Crystal  System  Functional  Remark  Result
hydroxylated α-Al2O3(0001) surface with 15.3 bridging OH groups per nm²  Cl atom (in Cl2OV; bonded to V; accepting an H bond from O; Cl-V 2.24 Å) of the adsorbed product of the step O-H* + VOCl3 → O-VOCl2* + HCl, surface coverage 0.73 nm⁻²  r2SCAN ΔSCF on r2SCAN+rVV10 geometries  not checked against measurements; the product may have lower forms  Cl 2p3/2 binding energy minus that of Cl bonded to V in gaseous VOCl3 -3.63 eV; initial-state component of the Cl 2p3/2 binding energy shift with respect to Cl bound to V in gaseous VOCl3 -2.66 eV; final-state term of ΔBE(Cl 2p3/2) vs. gas-phase VOCl3 (reference Cl bonded to V) -0.97 eV
pristine anatase TiO2(101)  Cl atom (bonded to Cl) of intact adsorbed Cl2, surface coverage 0.86 nm⁻²  PBEsol ΔSCF on r2SCAN+rVV10 geometries  not checked against measurements; less sure, as electrons probably drifted into a level that the hole pulls down  Cl 2p3/2 binding energy shift relative to Cl bonded to Cl in gas-phase Cl2 -1.55 eV
amorphous SiO2 with 4.1 OH per nm²  Cl atom (in ClP; bonded to P) of the adsorbed product of the step O-H* + O-PCl2* → (O)2PCl* + HCl (earlier: PCl3 binds at O-H and loses Cl as HCl), coverage 0.69 per nm²  PBEsol ΔSCF on r2SCAN+rVV10 geometries  not checked against measurements; one small patch, and a learned potential made the glass; the surface is metastable, as it has a lower form; the product may have lower forms  Cl 2p3/2 binding energy minus that of Cl bonded to P in gaseous PCl3 -1.05 eV
aminated m-HfO2(001) (3.8 μ-NH2 nm⁻², 3.8 μ-OH nm⁻²)  Cl atom (bonded to Mo) of intact adsorbed MoO2Cl2, surface coverage 0.95 nm⁻²  r2SCAN ΔSCF on r2SCAN+rVV10 geometries  not checked against measurements; the surface is metastable, as it has a lower form  Cl 2p3/2 binding energy minus that of Cl bonded to Mo in gaseous MoO2Cl2 -3.13 eV; initial-state component of the Cl 2p3/2 binding energy shift with respect to Cl bound to Mo in gaseous MoO2Cl2 -1.92 eV; final-state term of ΔBE(Cl 2p3/2) vs. gas-phase MoO2Cl2 (reference Cl bonded to Mo) -1.21 eV
bare (-111) surface of monoclinic ZrO2  Cl atom (bonded to Ta; Cl-Ta 2.32 Å) of intact adsorbed TaCl5, surface coverage 0.75 nm⁻²  HSE06 ΔSCF on r2SCAN+rVV10 geometries  not checked against measurements  Cl 2p3/2 core-level shift vs. the mean of the 5 Cl atoms bonded to Ta in gas-phase TaCl5 -2.31 eV
pristine Rh(111)  Cl atom (bonded to Nb, and to 2 Rh of the surface; one of 2 alike) of intact adsorbed NbCl5, surface coverage 1.01 nm⁻²  r2SCAN ΔSCF on r2SCAN+rVV10 geometries  not checked against measurements; at best metastable, as a reacted form is lower  ΔE_B(Cl 2p3/2) + Φ(adsorbate-free surface), relative to the average over 5 Cl bonded to Nb in gaseous NbCl5 -2.09 eV; initial-state part of the Cl 2p3/2 shift (relative to Cl bonded to Nb in gaseous NbCl5, a mean over 5 such atoms, after adding the adsorbate-free surface's work function) 0.54 eV; final-state (screening) part of the Cl 2p3/2 shift (relative to Cl bonded to Nb in gaseous NbCl5, a mean over 5 such atoms, after adding the adsorbate-free surface's work function) -2.63 eV
bare MgO (100) substrate  Cl atom (in Cl3Ti; bonded to Ti; Cl-Ti 2.27 Å) of the adsorbed product of the step TiCl4 → TiCl3* + Cl*, surface coverage 0.71 nm⁻²  PBEsol ΔSCF on r2SCAN+rVV10 geometries  not checked against measurements; the product may have lower forms  Cl 2p3/2 binding energy minus that of Cl bonded to Ti in gaseous TiCl4 -3.27 eV
hydroxylated hexagonal La2O3(0001) (10.0 OH/nm²)  Cl atom (bonded to Hf, and to 2 La of the surface) of intact adsorbed HfCl4, surface coverage 0.83 nm⁻²  HSE06 ΔSCF on r2SCAN+rVV10 geometries  not checked against measurements; one of several forms of this termination; the surface is metastable, as it has a lower form; a bond of the surface opens; a little less sure, as it converged slowly  Cl 2p3/2 binding energy minus that of Cl bonded to Hf in gaseous HfCl4 -3.97 eV